Computed values

a free-standing (010) film of 6 cation layers cut from monoclinic (P21/c) HfO2, with 1 NH3 taken up on each face per 26 Å² cell; PBEsol on r²SCAN+rVV10 geometries (remark: not checked against measurements; sensitive to the arrangement of H); magnitude of the difference between its faces' vacuum levels: 0.01 eV